Simulation summary

When BiNiAtO6 [P-31c] is calculated with r2SCAN+U, the nearest-neighbour bond length d(At–O) is 2.01 Å, the nearest-neighbour bond length d(Ni–O) is 2.05 Å and the nearest-neighbour bond length d(Bi–O) is 2.36 Å.